Computed values

Task: estimate the G₀W₀@r2SCAN result for LiAlO2 (Fd-3m, No. 227).
Answer: smallest direct bandgap in single-shot GW (G₀W₀) with spin–orbit effects 10.00 eV and calculated E_g,dir − E_g (G0W0+SOC) 0.02 eV

Q: What does r2SCAN+rVV10, against HSE06's band edges give for a substitutional lithium impurity at the beryllium site in Be3Se2S (Imm2, No. 44)?
A: The dopant acceptor ionization energy E_A − E_V is 0.46 eV and the trap depth of the deepest defect level, relative to the nearest band edge is 0.46 eV.

Q: What does HSE06 hybrid DFT give for BaHfP2 (R-3m, No. 166)?
A: The calculated band-gap energy is 0.0 eV.

Task: estimate the r2SCAN meta-GGA result for Mg3Zn16AlO(OH)20F19 (110) (P1, No. 1).
Answer: E_surf 0.7 J m-2

Task: estimate the the study of adsorption in HSE06+D4 (starting from r2SCAN's structures) result for GaSiAs (010) (Imm2, No. 44).
Answer: adsorption energy ΔE_O calculated with HSE06+D4 1.24 eV, adsorption energy ΔE_S calculated with HSE06+D4 -0.19 eV and ΔE_O* − ΔE_S* at the HSE06-D4 level 1.43 eV

Q: What does r2SCAN meta-GGA give for TiTa35InSi17C18 (P3m1, No. 156)?
A: The shear modulus μ is 117 GPa and the modulus of elasticity in tension is 300 GPa.

Q: What does r2SCAN+rVV10 give for LiAl4Sb4I (Pmn21, No. 31)?
A: The cell volume per atom is 30 Å³/atom.

Q: What does r2SCAN meta-GGA give for KMo3N4 (P-3m1, No. 164)?
A: The density ρ is 7.13 g/cm^3, the cohesive energy is 5.12 eV per atom and the electronic DOS g(E_F) is 0.17 per eV per atom.